{"compound": "cadmium hafnate", "space_group": "R3c, no. 161", "system": "(11-20)-oriented surface, film thickness 8.3 Å", "method": "GGA-PBEsol", "ionization energy [eV]": 6.3}
{"compound": "PbSnS2", "space_group": "R-3m", "method": "GGA-PBEsol", "computed band gap E_g [eV]": 0.0, "lab value": "PbSnS2 (Pnma): optical gap 1.05 eV"}
{"compound": "C2Mo3N4Ti3", "space_group": "P3m1, no. 156", "system": "O dopant on a N site (site 1 of 4), 25% O doping", "method": "DFT-LDA", "density of electronic states g(E) within roughly 0.4 eV on either side of the Fermi level [states/eV per atom]": 0.474}
{"compound": "Mg2N2Sr", "space_group": "P-3m1, no. 164", "system": "Sb dopant on a Mg site, 25% Sb doping", "method": "r2SCAN+SOC", "computed largest E_g near the Fermi energy [eV]": 0.282, "computed HOMO-LUMO energy gap ΔE_HL [eV]": 0.000}
{"compound": "GaInN2", "space_group": "R-3m, no. 166", "system": "(11-20)-oriented surface, film thickness 4.8 Å", "method": "PBE+D3(BJ)", "remark": "doubtful: it includes the strain energy of another functional's geometry", "surface formation energy [J/m2]": 2.0}
{"compound": "Ca6SnGeO2", "space_group": "Fm-3m", "system": "Sb substituting for Ge, 1 in 4", "method": "PBE+D3(BJ)", "computed HOMO-LUMO energy gap ΔE_HL [eV]": 0.000}
{"compound": "cesium antimony bromide", "space_group": "P-3m1, no. 164", "method": "GGA-PBEsol", "formation enthalpy [eV/atom]": -1.3}
{"compound": "Ge4La3ScSi4", "space_group": "C222, no. 21", "method": "GGA-PBE", "density of electronic states g(E) within roughly 0.4 eV on either side of the Fermi level [states/eV per atom]": 0.420}